At the r²SCAN level, MgZn₁₂ (I4/mmm, tetragonal) shows an absorption of a small sphere in water (400 to 700 nm) of 6.0 μm²/μm³ and an absorption of a small sphere in water (700 to 1350 nm) of 1.8 μm²/μm³.
At the r²SCAN level, La2CuZn3Al4 (P-4m2) shows an absorption of a small sphere in water (400 to 700 nm) of 14 μm²/μm³ and an absorption of a small sphere in water (700 to 1350 nm) of 5.8 μm²/μm³.
According to r²SCAN, Ba₂PdIn₇ (P4̄m2, tetragonal) has an absorption of a small sphere in water (400 to 700 nm) of 16 μm²/μm³ and an absorption of a small sphere in water (700 to 1350 nm) of 5.6 μm²/μm³.
At the r2SCAN+rVV10 level, La₅AuSe₄ (Immm, orthorhombic) shows an absorption of a small sphere in water (400 to 700 nm) of 27 μm²/μm³ and an absorption of a small sphere in water (700 to 1350 nm) of 13 μm²/μm³.
According to r²SCAN, Mg7Ni2In2 (Immm) has an absorption of a small sphere in water (400 to 700 nm) of 10 μm²/μm³ and an absorption of a small sphere in water (700 to 1350 nm) of 5.0 μm²/μm³.
At the r²SCAN level, Ca2MgPd3Al4 (P-4m2) shows an absorption of a small sphere in water (400 to 700 nm) of 39 μm²/μm³ and an absorption of a small sphere in water (700 to 1350 nm) of 2.6 μm²/μm³.
According to r²SCAN, Nb₂Ru₃In₂ (R3̄m, rhombohedral) has an absorption of a small sphere in water (400 to 700 nm) of 8.0 μm²/μm³ and an absorption of a small sphere in water (700 to 1350 nm) of 4.3 μm²/μm³.
At the r²SCAN level, YAu₃Al₂ (Cmmm, orthorhombic) shows an absorption of a small sphere in water (400 to 700 nm) of 17 μm²/μm³ and an absorption of a small sphere in water (700 to 1350 nm) of 7.0 μm²/μm³.
At the r²SCAN level, Li2Mg2PdAuGa2 (P-4m2) shows an absorption of a small sphere in water (400 to 700 nm) of 31 μm²/μm³ and an absorption of a small sphere in water (700 to 1350 nm) of 1.7 μm²/μm³.
At the r²SCAN level, MgPt₆Sb (P4/mmm, tetragonal) shows an absorption of a small sphere in water (400 to 700 nm) of 9.7 μm²/μm³ and an absorption of a small sphere in water (700 to 1350 nm) of 2.7 μm²/μm³.
According to r²SCAN, Zr₂MnAg (P4/mmm, tetragonal) has an absorption of a small sphere in water (400 to 700 nm) of 18 μm²/μm³ and an absorption of a small sphere in water (700 to 1350 nm) of 5.2 μm²/μm³.
At the r²SCAN level, Y5RuAg4 (P4/mmm) shows an absorption of a small sphere in water (400 to 700 nm) of 28 μm²/μm³ and an absorption of a small sphere in water (700 to 1350 nm) of 8.1 μm²/μm³.
At the r²SCAN level, Zr₂Ni₉Sb (P4/mmm, tetragonal) shows an absorption of a small sphere in water (400 to 700 nm) of 11 μm²/μm³ and an absorption of a small sphere in water (700 to 1350 nm) of 2.5 μm²/μm³.
According to r²SCAN, BaZr5N7 (Cmcm) has an absorption of a small sphere in water (400 to 700 nm) of 3.6 μm²/μm³ and an absorption of a small sphere in water (700 to 1350 nm) of 11 μm²/μm³.
According to r²SCAN, Sr₂Ga₅Sn (Cmcm, orthorhombic) has an absorption of a small sphere in water (400 to 700 nm) of 12 μm²/μm³ and an absorption of a small sphere in water (700 to 1350 nm) of 4.4 μm²/μm³.
At the r²SCAN level, MgNi2Sb (Fm-3m) shows an absorption of a small sphere in water (400 to 700 nm) of 16 μm²/μm³ and an absorption of a small sphere in water (700 to 1350 nm) of 9.1 μm²/μm³.
At the r²SCAN level, ScZr₆Zn (Amm2, orthorhombic) shows an absorption of a small sphere in water (400 to 700 nm) of 13 μm²/μm³ and an absorption of a small sphere in water (700 to 1350 nm) of 4.3 μm²/μm³.
According to r²SCAN, ZrIn2Sb (P4mm) has an absorption of a small sphere in water (400 to 700 nm) of 12 μm²/μm³ and an absorption of a small sphere in water (700 to 1350 nm) of 3.6 μm²/μm³.
According to r²SCAN, YPt₂Al (P6₃/mmc, hexagonal) has an absorption of a small sphere in water (400 to 700 nm) of 23 μm²/μm³ and an absorption of a small sphere in water (700 to 1350 nm) of 5.2 μm²/μm³.
According to r²SCAN, Mg3PdCu2In3 (P-62m) has an absorption of a small sphere in water (400 to 700 nm) of 9.6 μm²/μm³ and an absorption of a small sphere in water (700 to 1350 nm) of 3.5 μm²/μm³.
At the r²SCAN level, Mg₂WRh₃ (P4/mmm, tetragonal) shows an absorption of a small sphere in water (400 to 700 nm) of 16 μm²/μm³ and an absorption of a small sphere in water (700 to 1350 nm) of 4.4 μm²/μm³.
According to r2SCAN+rVV10, Ag₂SiTe₃ (Imm2, orthorhombic) has an absorption of a small sphere in water (400 to 700 nm) of 6.6 μm²/μm³ and an absorption of a small sphere in water (700 to 1350 nm) of 3.8 μm²/μm³.
At the r²SCAN level, MoRh₅Ga₄ (P4/mmm, tetragonal) shows an absorption of a small sphere in water (400 to 700 nm) of 13 μm²/μm³ and an absorption of a small sphere in water (700 to 1350 nm) of 4.6 μm²/μm³.
At the r²SCAN level, NiPdTe₂ (P1̄, triclinic) shows an absorption of a small sphere in water (400 to 700 nm) of 28 μm²/μm³ and an absorption of a small sphere in water (700 to 1350 nm) of 5.7 μm²/μm³.